DFT results

Calculations on the Au_{Zn} defect in ZnAg2 (I4/mmm) (substituted fraction x = 1/9) with DFT-PBE yield a lattice constant a of 2.926 Å, a lattice constant c of 11.85 Å, a mean distance from the doped site to its 12 nearest neighbours of 2.859 Å and a change in volume per atom of 0.978 %.